compound & system & method & remark & result \\
\hline
clean (0001) surface of ruthenium & band of the skeletal bend at CH bonded to two C, Pt and Ru (the lower in wavenumber of 2 such; one mode per cell) at the reacting site after the step Pt(MeCp)Me3 → C9H15Pt* + H* (Pt(MeCp)Me3 dissociates at a C-H bond of the ring's methyl), cell area 1.0 nm² & PBEsol & not checked against measurements; the product may have lower forms & infrared band strength per cell for out-of-plane polarisation 0.0 km/mol \\
clean Si(001)-2×1 & band of the Ge-H stretch of GeH2 bonded to C and Si (the higher in wavenumber of 2 such; one mode per cell) at the reacting site after the step GeH3CH3(g) → GeH2CH3* + H* (at the two atoms of one dimer (bare Si and bare Si)), 2.4 nm² cell & PBEsol & not checked against measurements; the product may have lower forms & infrared band strength per cell for out-of-plane polarisation 24 km/mol \\
amorphous InGaZnO4 with 6.9 OH per nm² & band of the bend of OH bonded to Ga and In (the highest in wavenumber of 3 such; one mode per cell) at the reacting site before the step O-H* + O-AlMe2* → (O)2AlMe* + CH4 (earlier: AlMe3 monomer binds at O-H and loses Me as CH4), 1.2 nm² cell & PBEsol & not checked against measurements; one small patch, and a learned potential made the glass; rough, from few k-points & absolute IR intensity A per cell (E ∥ surface, both directions summed) 55 km/mol \\
bare Mo(110) & band of the umbrella of CH3 bonded to N (one mode per cell) at the reacting site after the step NMe2* → NMe* + CH3* (earlier: NMe2 is adsorbed alone), 1.1 nm² cell & r2SCAN+rVV10 & not checked against measurements; the product may have lower forms & infrared band strength per cell for out-of-plane polarisation 2.7 km/mol \\
clean Si0.25Ge0.75(001)-2×1 & band of the wag of SiH2 bonded to C and Si (mixed with the rock of CH3 bonded to Si; Si-C stretch of CH3 bonded to Si; one mode per cell) at the reacting site after the step SiH3CH3(g) → SiH2CH3* + H* (at the two atoms of one dimer (bare Si and bare Si)), 2.5 nm² cell & r2SCAN+rVV10 & not checked against measurements; the product may have lower forms & infrared band strength per cell for out-of-plane polarisation 5.3 km/mol \\
β-Si$_3$N$_4$(0001) surface terminated with 6.0 NH$_2$ and 6.0 NH per nm² & band of the scissor of NH2 bonded to Si (3 modes per cell) at the reacting site after the step N-H* + Hf(NMe2)4 → N-Hf(NMe2)3* + HNMe2, cell area 1.5 nm² & PBEsol & not checked against measurements; the product may have lower forms; rough, from few k-points & absolute IR intensity A per cell (E ∥ surface, both directions summed) 41 km/mol \\
SiO$_2$(101) (α-cristobalite, 4.9 single silanols/nm²) & band of the Hf-O stretch of OH bonded to Ga and Hf (mixed with the skeletal bend at Ga bonded to two C and two O; one mode per cell) at the reacting site after the step Hf-O-H* + GaMe3 → Hf-O-GaMe2* + CH4 (earlier: HfCl4 binds at O-H and loses Cl as HCl, then H2O replaces the grafted group's Cl with OH, releasing HCl (three times)), cell area 1.6 nm² & rev-vdW-DF2 & not checked against measurements; the product may have lower forms & infrared band strength per cell for out-of-plane polarisation 83 km/mol \\
fully OH-covered Si-face 4H-SiC(0001) surface (one OH on each surface Si) & band of the bend of OH bonded to Hf and Si (mixed with the rock of CH3 bonded to N; the lower in wavenumber of 2 such; one mode per cell) at the reacting site after the step O-H* + Hf(NMe2)4 → O-Hf(NMe2)3* + HNMe2, cell area 1.0 nm² & r2SCAN+rVV10 & not checked against measurements; an idealized termination; the product may have lower forms & infrared band strength per cell for out-of-plane polarisation 30 km/mol \\